First-principles data

| compound | symmetry | method | remark | energy of formation [eV per atom] |
|---|---|---|---|---|
| S2Se2SnV | P2/m | DFT (LDA) | doubtful: it includes the strain energy of another functional's geometry | -0.53 |